Computed values

[B3LYP-D4/C-PCM with 12 explicit outer waters] SbCl6⁻ (aq), singlet octahedral complex: Sb–Cl bond length (avg.) = 2.427 angstrom, count of donated hydrogen bonds to outer-sphere water = 0.00, count of accepted hydrogen bonds from outer-sphere water = 4